Simulation summary

## gas-phase reaction ZrH4 + H2S → ZrH3(SH) + H2
transition-state theory on ωB97M-V//PBE0-D3(BJ) results
remark: not checked against measurements; the reactants first form a complex; the barrier from the reactants' complex may be much higher
log10 of the rate per molecule in s⁻¹ under 100 Pa of the co-reactant (200 °C): 6.8
log10 of the rate per molecule in s⁻¹ under 100 Pa of the co-reactant (300 °C): 6.4
log10 of the rate per molecule in s⁻¹ under 100 Pa of the co-reactant (400 °C): 6.1

## gas-phase reaction GaCp3 + H2O → GaCp2(OH) + CpH
transition-state theory on r2SCAN-D4//PBE0-D3(BJ) results
remark: not checked against measurements; the barrier from the reactants' complex may be much higher
log10 of the rate per molecule in s⁻¹ under 100 Pa of the co-reactant (200 °C): 1.9
log10 of the rate per molecule in s⁻¹ under 100 Pa of the co-reactant (300 °C): 1.9
log10 of the rate per molecule in s⁻¹ under 100 Pa of the co-reactant (400 °C): 1.9

## the gas-phase reaction MoF6 + SiH4 → MoHF5 + SiH3F
transition-state theory on r2SCAN-D4//PBE0-D3(BJ) results
remark: not checked against measurements
log10 of the rate per molecule in s⁻¹ under 100 Pa of the co-reactant (200 °C): -6.8
log10 of the rate per molecule in s⁻¹ under 100 Pa of the co-reactant (300 °C): -5.0
log10 of the rate per molecule in s⁻¹ under 100 Pa of the co-reactant (400 °C): -3.8

## gas-phase reaction SiCl4 + HF → SiFCl3 + HCl
transition-state theory on ωB97M-V//PBE0-D3(BJ) results
remark: not checked against measurements; the barrier from the reactants' complex may be much higher
log10 of the rate per molecule in s⁻¹ under 100 Pa of the co-reactant (200 °C): -9.8
log10 of the rate per molecule in s⁻¹ under 100 Pa of the co-reactant (300 °C): -7.5
log10 of the rate per molecule in s⁻¹ under 100 Pa of the co-reactant (400 °C): -5.8

## the gas-phase reaction SiMe3(NMe2) + H2O → SiMe2(NMe2)(OH) + CH4
transition-state theory on ωB97M-V//PBE0-D3(BJ) results
remark: not checked against measurements; the barrier from the reactants' complex may be much higher
log10 of the rate per molecule in s⁻¹ under 100 Pa of the co-reactant (200 °C): -18.9
log10 of the rate per molecule in s⁻¹ under 100 Pa of the co-reactant (300 °C): -15.3
log10 of the rate per molecule in s⁻¹ under 100 Pa of the co-reactant (400 °C): -12.7

## the gas-phase reaction Cu(acac)2 + HF → CuF(acac) + Hacac, acac: acetylacetonato
transition-state theory on r2SCAN-D4//PBE0-D3(BJ) results
remark: not checked against measurements; the saddle lies below the separated products; the barrier from the reactants' complex may be much higher
log10 of the rate per molecule in s⁻¹ under 100 Pa of the co-reactant (200 °C): 2.1
log10 of the rate per molecule in s⁻¹ under 100 Pa of the co-reactant (300 °C): 2.3
log10 of the rate per molecule in s⁻¹ under 100 Pa of the co-reactant (400 °C): 2.4

## gas-phase reaction Ru(hfac)2(CO)2 + H2 → RuH(hfac)(CO)2 + Hhfac, hfac: hexafluoroacetylacetonato
transition-state theory on PBE0-D3(BJ)//ωB97M-V results
remark: not checked against measurements; oxidative addition wasn't searched
log10 of the rate per molecule in s⁻¹ under 100 Pa of the co-reactant (200 °C): -3.4
log10 of the rate per molecule in s⁻¹ under 100 Pa of the co-reactant (300 °C): -2.2
log10 of the rate per molecule in s⁻¹ under 100 Pa of the co-reactant (400 °C): -1.3

## gas-phase reaction IrCp(chd) + H2 → IrH(chd) + CpH, chd: 1,3-cyclohexadiene
transition-state theory on ωB97M(2)//PBE0-D3(BJ) results
remark: not checked against measurements; the saddle lies below the separated products; oxidative addition wasn't searched
log10 of the rate per molecule in s⁻¹ under 100 Pa of the co-reactant (200 °C): -19.6
log10 of the rate per molecule in s⁻¹ under 100 Pa of the co-reactant (300 °C): -14.4
log10 of the rate per molecule in s⁻¹ under 100 Pa of the co-reactant (400 °C): -10.7

## the gas-phase reaction HfCp(NMe2)3 + NH3 → Hf(NH2)(NMe2)3 + CpH
transition-state theory on ωB97M-V//PBE0-D3(BJ) results
remark: not checked against measurements; the barrier from the reactants' complex may be much higher
log10 of the rate per molecule in s⁻¹ under 100 Pa of the co-reactant (200 °C): -12.1
log10 of the rate per molecule in s⁻¹ under 100 Pa of the co-reactant (300 °C): -9.6
log10 of the rate per molecule in s⁻¹ under 100 Pa of the co-reactant (400 °C): -7.8

## gas-phase reaction Hf(OtBu)4 + H2O → Hf(OH)(OtBu)3 + tBuOH
transition-state theory on PBE0-D3(BJ) results
remark: not checked against measurements; the saddle lies below the separated products; the reactants first form a complex; the barrier from the reactants' complex may be much higher
log10 of the rate per molecule in s⁻¹ under 100 Pa of the co-reactant (200 °C): 0.7
log10 of the rate per molecule in s⁻¹ under 100 Pa of the co-reactant (300 °C): 0.5
log10 of the rate per molecule in s⁻¹ under 100 Pa of the co-reactant (400 °C): 0.4

## gas-phase reaction Ir(C5Me5)(C2H4)2 + NH3 → Ir(NH2)(C2H4)2 + C5Me5H
transition-state theory on ωB97M(2)//ωB97M-V results
remark: not checked against measurements; the saddle lies below the separated products; the barrier from the reactants' complex may be much higher
log10 of the rate per molecule in s⁻¹ under 100 Pa of the co-reactant (200 °C): -22.2
log10 of the rate per molecule in s⁻¹ under 100 Pa of the co-reactant (300 °C): -18.1
log10 of the rate per molecule in s⁻¹ under 100 Pa of the co-reactant (400 °C): -15.2

## gas-phase reaction Pt(MeCp)Me3 + H2O → Pt(MeCp)Me2(OH) + CH4
transition-state theory on r2SCAN-D4//PBE0-D3(BJ) results
remark: not checked against measurements; the barrier from the reactants' complex may be much higher
log10 of the rate per molecule in s⁻¹ under 100 Pa of the co-reactant (200 °C): -13.8
log10 of the rate per molecule in s⁻¹ under 100 Pa of the co-reactant (300 °C): -11.0
log10 of the rate per molecule in s⁻¹ under 100 Pa of the co-reactant (400 °C): -9.0

## the gas-phase reaction Zr(NEtMe)4 + NH3 → Zr(NH2)(NEtMe)3 + HNEtMe
transition-state theory on ωB97M-V//PBE0-D3(BJ) results
remark: not checked against measurements; the barrier from the reactants' complex may be much higher
log10 of the rate per molecule in s⁻¹ under 100 Pa of the co-reactant (200 °C): -0.3
log10 of the rate per molecule in s⁻¹ under 100 Pa of the co-reactant (300 °C): 0.1
log10 of the rate per molecule in s⁻¹ under 100 Pa of the co-reactant (400 °C): 0.4

## gas-phase reaction Cu(dmap)2 + H2O → Cu(OH)(dmap) + Hdmap, dmap: 1-dimethylamino-2-propoxo
transition-state theory on r2SCAN-D4//PBE0-D3(BJ) results
remark: not checked against measurements; the saddle lies below the separated products; the barrier from the reactants' complex may be much higher
log10 of the rate per molecule in s⁻¹ under 100 Pa of the co-reactant (200 °C): 0.2
log10 of the rate per molecule in s⁻¹ under 100 Pa of the co-reactant (300 °C): 1.9
log10 of the rate per molecule in s⁻¹ under 100 Pa of the co-reactant (400 °C): 1.9

## gas-phase reaction InEt3 + H2O → InEt2(OH) + C2H6
transition-state theory on CCSD(T)//PBE0-D3(BJ) results
remark: not checked against measurements; the barrier from the reactants' complex may be much higher
log10 of the rate per molecule in s⁻¹ under 100 Pa of the co-reactant (200 °C): -2.1
log10 of the rate per molecule in s⁻¹ under 100 Pa of the co-reactant (300 °C): -1.3
log10 of the rate per molecule in s⁻¹ under 100 Pa of the co-reactant (400 °C): -0.7

## gas-phase reaction Sn(OMe)4 + H2S → Sn(OMe)3(SH) + MeOH
transition-state theory on r2SCAN-D4//PBE0-D3(BJ) results
remark: not checked against measurements; the reactants first form a complex; the barrier from the reactants' complex may be much higher
log10 of the rate per molecule in s⁻¹ under 100 Pa of the co-reactant (200 °C): 4.1
log10 of the rate per molecule in s⁻¹ under 100 Pa of the co-reactant (300 °C): 3.8
log10 of the rate per molecule in s⁻¹ under 100 Pa of the co-reactant (400 °C): 3.6

## gas-phase reaction MoOBr3 + NH3 → MoOBr2(NH2) + HBr
transition-state theory on ωB97M(2)//PBE0-D3(BJ) results
remark: not checked against measurements; the barrier from the reactants' complex may be much higher
log10 of the rate per molecule in s⁻¹ under 100 Pa of the co-reactant (200 °C): -4.0
log10 of the rate per molecule in s⁻¹ under 100 Pa of the co-reactant (300 °C): -2.9
log10 of the rate per molecule in s⁻¹ under 100 Pa of the co-reactant (400 °C): -2.1

## the gas-phase reaction RuF3 + NH3 → RuF2(NH2) + HF
transition-state theory on PBE0-D3(BJ) results
remark: not checked against measurements; the saddle lies below the separated products; a ground state's spin is unsure; the reactants first form a complex; the products need a change of spin; the barrier from the reactants' complex may be much higher
log10 of the rate per molecule in s⁻¹ under 100 Pa of the co-reactant (300 °C): 6.9
log10 of the rate per molecule in s⁻¹ under 100 Pa of the co-reactant (400 °C): 6.2

## the gas-phase reaction Hf(MeCp)2Me(OMe) + NH3 → Hf(MeCp)2Me(NH2) + MeOH
transition-state theory on PBE0-D3(BJ)//ωB97M-V results
remark: not checked against measurements; the barrier from the reactants' complex may be much higher
log10 of the rate per molecule in s⁻¹ under 100 Pa of the co-reactant (200 °C): -7.2
log10 of the rate per molecule in s⁻¹ under 100 Pa of the co-reactant (300 °C): -5.8
log10 of the rate per molecule in s⁻¹ under 100 Pa of the co-reactant (400 °C): -4.7

## gas-phase reaction Si(NEt2)4 + NH3 → Si(NH2)(NEt2)3 + HNEt2
transition-state theory on PBE0-D3(BJ) results
remark: not checked against measurements; the barrier from the reactants' complex may be much higher
log10 of the rate per molecule in s⁻¹ under 100 Pa of the co-reactant (200 °C): -17.6
log10 of the rate per molecule in s⁻¹ under 100 Pa of the co-reactant (300 °C): -14.2
log10 of the rate per molecule in s⁻¹ under 100 Pa of the co-reactant (400 °C): -11.7

## gas-phase reaction Hf(MeCp)2Me(OMe) + HF → Hf(MeCp)2MeF + MeOH
transition-state theory on PBE0-D3(BJ) results
remark: not checked against measurements; the reactants first form a complex; the barrier from the reactants' complex may be much higher
log10 of the rate per molecule in s⁻¹ under 100 Pa of the co-reactant (200 °C): 4.0
log10 of the rate per molecule in s⁻¹ under 100 Pa of the co-reactant (300 °C): 3.6
log10 of the rate per molecule in s⁻¹ under 100 Pa of the co-reactant (400 °C): 3.4

## the gas-phase reaction Zr(NEt2)4 + HF → ZrF(NEt2)3 + HNEt2
transition-state theory on ωB97M(2)//PBE0-D3(BJ) results
remark: not checked against measurements; the reactants first form a complex; the barrier from the reactants' complex may be much higher
log10 of the rate per molecule in s⁻¹ under 100 Pa of the co-reactant (200 °C): 6.1
log10 of the rate per molecule in s⁻¹ under 100 Pa of the co-reactant (300 °C): 5.4
log10 of the rate per molecule in s⁻¹ under 100 Pa of the co-reactant (400 °C): 4.9

## gas-phase reaction NiBr2 + NH3 → NiBr(NH2) + HBr
transition-state theory on ωB97M(2)//PBE0-D3(BJ) results
remark: not checked against measurements; the saddle lies below the separated products; the barrier from the reactants' complex may be much higher
log10 of the rate per molecule in s⁻¹ under 100 Pa of the co-reactant (200 °C): -6.3
log10 of the rate per molecule in s⁻¹ under 100 Pa of the co-reactant (300 °C): -4.5
log10 of the rate per molecule in s⁻¹ under 100 Pa of the co-reactant (400 °C): -3.2

## gas-phase reaction SiH2Br2 + H2O → SiHBr2(OH) + H2
transition-state theory on PBE0-D3(BJ) results
remark: not checked against measurements; the barrier from the reactants' complex may be much higher
log10 of the rate per molecule in s⁻¹ under 100 Pa of the co-reactant (200 °C): -11.3
log10 of the rate per molecule in s⁻¹ under 100 Pa of the co-reactant (300 °C): -8.8
log10 of the rate per molecule in s⁻¹ under 100 Pa of the co-reactant (400 °C): -7.1

## the gas-phase reaction AsI3 + NH3 → AsI2(NH2) + HI
transition-state theory on ωB97M-V//PBE0-D3(BJ) results
remark: not checked against measurements; the saddle lies below the separated products; the barrier from the reactants' complex may be much higher
log10 of the rate per molecule in s⁻¹ under 100 Pa of the co-reactant (200 °C): -3.3
log10 of the rate per molecule in s⁻¹ under 100 Pa of the co-reactant (300 °C): -2.2
log10 of the rate per molecule in s⁻¹ under 100 Pa of the co-reactant (400 °C): -1.4

## gas-phase reaction POCl3 + NH3 → POCl2(NH2) + HCl
transition-state theory on CCSD(T)//PBE0-D3(BJ) results
remark: not checked against measurements; the barrier from the reactants' complex may be much higher
log10 of the rate per molecule in s⁻¹ under 100 Pa of the co-reactant (200 °C): -9.3
log10 of the rate per molecule in s⁻¹ under 100 Pa of the co-reactant (300 °C): -7.2
log10 of the rate per molecule in s⁻¹ under 100 Pa of the co-reactant (400 °C): -5.7

## gas-phase reaction BMe3 + H2S → BMe2(SH) + CH4
transition-state theory on PBE0-D3(BJ) results
remark: not checked against measurements; the barrier from the reactants' complex may be much higher
log10 of the rate per molecule in s⁻¹ under 100 Pa of the co-reactant (200 °C): -6.3
log10 of the rate per molecule in s⁻¹ under 100 Pa of the co-reactant (300 °C): -4.8
log10 of the rate per molecule in s⁻¹ under 100 Pa of the co-reactant (400 °C): -3.7

## gas-phase reaction Ta(OMe)5 + HF → TaF(OMe)4 + MeOH
transition-state theory on ωB97M(2)//PBE0-D3(BJ) results
remark: not checked against measurements; the reactants first form a complex; a lower saddle may have been missed; the barrier from the reactants' complex may be much higher
log10 of the rate per molecule in s⁻¹ under 100 Pa of the co-reactant (200 °C): 5.9
log10 of the rate per molecule in s⁻¹ under 100 Pa of the co-reactant (300 °C): 5.3
log10 of the rate per molecule in s⁻¹ under 100 Pa of the co-reactant (400 °C): 4.8

## gas-phase reaction YCp3 + H2O → YCp2(OH) + CpH
transition-state theory on r2SCAN-D4//PBE0-D3(BJ) results
remark: not checked against measurements; the saddle lies below the separated products; the barrier from the reactants' complex may be much higher
log10 of the rate per molecule in s⁻¹ under 100 Pa of the co-reactant (200 °C): 3.7
log10 of the rate per molecule in s⁻¹ under 100 Pa of the co-reactant (300 °C): 3.6
log10 of the rate per molecule in s⁻¹ under 100 Pa of the co-reactant (400 °C): 3.5

## gas-phase reaction Ti(OtBu)4 + NH3 → Ti(NH2)(OtBu)3 + tBuOH
transition-state theory on ωB97M(2)//PBE0-D3(BJ) results
remark: not checked against measurements; the saddle lies below the separated products; the barrier from the reactants' complex may be much higher
log10 of the rate per molecule in s⁻¹ under 100 Pa of the co-reactant (200 °C): -6.6
log10 of the rate per molecule in s⁻¹ under 100 Pa of the co-reactant (300 °C): -5.1
log10 of the rate per molecule in s⁻¹ under 100 Pa of the co-reactant (400 °C): -4.1

## gas-phase reaction Ni(acac)2 + H2 → NiH(acac) + Hacac, acac: acetylacetonato
transition-state theory on ωB97M(2)//PBE0-D3(BJ) results
remark: not checked against measurements; the saddle lies below the separated products; a ground state's spin is unsure; the products need a change of spin; oxidative addition wasn't searched
log10 of the rate per molecule in s⁻¹ under 100 Pa of the co-reactant (200 °C): -9.6
log10 of the rate per molecule in s⁻¹ under 100 Pa of the co-reactant (300 °C): -6.8
log10 of the rate per molecule in s⁻¹ under 100 Pa of the co-reactant (400 °C): -5.1

## the gas-phase reaction MoF4 + H2 → MoHF3 + HF
transition-state theory on r2SCAN-D4//PBE0-D3(BJ) results
remark: not checked against measurements; oxidative addition wasn't searched
log10 of the rate per molecule in s⁻¹ under 100 Pa of the co-reactant (200 °C): -8.2
log10 of the rate per molecule in s⁻¹ under 100 Pa of the co-reactant (300 °C): -5.9
log10 of the rate per molecule in s⁻¹ under 100 Pa of the co-reactant (400 °C): -4.4